First-principles data

compound; symmetry; system; functional; remark; result; observed
Ti2NbMn3; P4/mmm; neutral Ti vacancy, 24-atom cell; DFT (r2SCAN); doubtful; "average outward breathing displacement of the defect's nearest neighbours -0.013 angstrom; maximum host-atom displacement 0.049 angstrom"; -
TiV₃N; P4/mmm; -; PET-OMAD-S (machine-learned potential); -; bulk modulus 199 GPa; -
Pd₅Zn₂Si; Pbam; In_Zn defect, 1 out of 8; DFT (r2SCAN); -; substitution energy 0.2 eV; -
AuBi2As; -; (11-20) film, about 10 Å thick (on the ordered crystal's own axes), with Ni for the outermost Au; DFT (r2SCAN); -; calculated electronic band gap 0.0 eV; -
B19 NbPt; -; (100) slab, 6.9 Å thick film; hybrid DFT (HSE06); -; DOS near EF (about ±0.2 eV) 0.854 states/eV per atom; -
kawazulite (Bi₂Te₂Se); -; -; r2SCAN+rVV10; -; "unit-cell edge length a 4.305 angstrom; cell parameter along the c axis 30.98 angstrom"; a = 4.28, c = 29.86 Å (tetradymite type, hexagonal axes)
TaSi₂C₃; Cmc2₁; (110) slab, 4.9 Å thick film; hybrid DFT (HSE06); -; work function 3.3 eV; -
Zr2Sn; P4/nmm; (100) surface, 6.1 Å film; DFT (r2SCAN); -; work function 3.5 eV; -
B-ditantalum pentoxide; -; Mo_Ta defect, doped with 25% molybdenum; DFT (r2SCAN); -; "total magnetization of the cell 1 Bohr magnetons; largest on-site spin moment 0.803 Bohr magnetons"; -
ordered Sn₀.₂Si₀.₈C; P3m1; B_Si defect (site 1 of 4), 1 out of 16; mBEEF; doubtful: it includes the strain energy of another functional's geometry; substitution energy 2.7 eV; -
Sc₃RuGa₃Ge₂; P31m; -; HISS; -; DOS near EF (about ±0.4 eV) 0.170 states/eV per atom; -
CdIn4P4Se; R3m; (11-20) surface, 6.3 Å film; DFT-PBEsol; -; E_surf 0.7 J/m^2; -
YScAl₂O₆; Pmn2₁; -; hybrid DFT (HSE06); -; "density 4.849 g/cc; mean nearest-neighbour (NN) spacing 1.947 angstrom; unit-cell edge length a 7.282 angstrom; cell parameter along the b axis 5.288 angstrom; cell parameter along the c axis 5.048 angstrom; average distance between Sc and its 8 nearest neighbours 2.292 angstrom"; -
Pd3In; P63/mmc; neutral Pd vacancy, 24-atom cell; hybrid DFT (HSE06); -; DOS near EF (about ±0.4 eV) 0.370 states/eV per atom; -
TiFe₂Al₅; I4/mmm; (100) slab, 5.9 Å thick film; DFT (r2SCAN); -; "DOS near EF (about ±0.2 eV) 0.465 states/eV per atom; spin polarization near the Fermi level -19.59 %; largest on-site spin moment 2.696 Bohr magnetons"; -
Y₆UO₁₂; R-3; N_O defect (4-fold site), 1 out of 24; OFR2; doubtful: it includes the strain energy of another functional's geometry; substitution energy 5.4 eV; -
In₂Al; Fddd; (010) slab, 4.8 Å thick film; DFT-PBEsol; -; E_surf 0.6 J/m^2; -
Hf₄TiN₄; I4/m; (001) slab, 6.8 Å thick film; DFT (r2SCAN); -; work function 2.9 eV; -
Zn₃SSeTe; Imm2; (100) slab, 6.1 Å thick film; HSE06@PBE; -; calculated electronic band gap 2.4 eV; -
Zn2Si2As3Sb; C2; Sn substituting for Sb, 1 in 4; DSH; doubtful: the moment doesn't fit the electron count, so bands are partly filled on this k-mesh; "calculated widest band gap in the vicinity of the Fermi level 0.676 eV; calculated HOMO-LUMO gap 0.000 eV; total magnetization of the cell 0.500 Bohr magnetons; largest on-site spin moment 0.149 Bohr magnetons"; -
Ti5MoCu2; I4/mmm; neutral Mo vacancy, 32-atom cell, from the pure elements; hybrid DFT (HSE06); doubtful: it includes the strain energy of another functional's geometry; defect formation enthalpy ΔHf 2.8 eV; -
In6Ga2TeSe5S2; Cm; -; rev-vdW-DF2; -; "average distance between Se and its 3 nearest neighbours 2.611 angstrom; average distance between Te and its 3 nearest neighbours 2.806 angstrom"; -
Y5CN4; R-3m; (11-20) surface, 6.9 Å film; hybrid DFT (HSE06); doubtful; conduction band minimum below the vacuum level 2.6 eV; -
Au4Cu3; I4/mmm; -; GAM; -; DOS near EF (about ±0.4 eV) 0.285 states/eV per atom; -
RhNiCuGa; F-43m; (110) slab, 6.1 Å thick film; EV93; -; work function 4.2 eV; -
BaSbAs₂; C2/m; Bi_Sb defect, 1 out of 8; DFT (r2SCAN); -; substitution energy 0.3 eV; -
K4Na2AsBi; P-6m2; -; HSEsol; -; "calculated widest band gap in the vicinity of the Fermi level 0.418 eV; calculated HOMO-LUMO gap 0.418 eV"; -
Mg₂AgGaSe₄; I-42m; -; DFT-PBEsol; without LO-TO splitting; highest optical phonon frequency at Γ 281 1/cm; -
CuGaOS; P2₁/c; -; HSEsol; doubtful; harmonic average of the effective mass of holes over crystal directions 0.740 m_e; -
Ti₂HfCN₂; P-3m1; S_N defect (site 3 of 3), 1 out of 16; DFT (r2SCAN); -; DOS near EF (about ±0.4 eV) 0.342 states/eV per atom; -
Ba₂CoN₂; C2/m; (010) slab, 8.4 Å thick film; vdW-DF-cx; -; work function 1.2 eV; -
Ag₂In₅Sn; Cm; (010) slab, 6.4 Å thick film; DFT (r2SCAN); doubtful: it includes the strain energy of another functional's geometry; E_surf 0.3 J/m^2; -